| crystal | symmetry | case | method | remark | result |
|---|---|---|---|---|---|
| Ge4 Hf1 Pt4 Zr2 | Immm, #71 | at 8 gigapascals | r2SCAN meta-GGA | doubtful: the average over energy may be far from the value at the Fermi level itself, and can even change the other way | DOS within ~0.4 eV of E_F 0.290 states/eV per atom |
| Zn2Cd2S2SeTe | Amm2 | - | Stillinger-Weber (force field) | - | V/N 25.1 Å^3/atom |
| Co6PdCu | Pmm2 | - | DFT (PBEsol) | - | V/N 11.1 Å^3/atom |
| KAuH3 | I4/mmm | - | PET-OMat-S (machine-learned potential) | - | ΔE_f -0.21 eV/atom |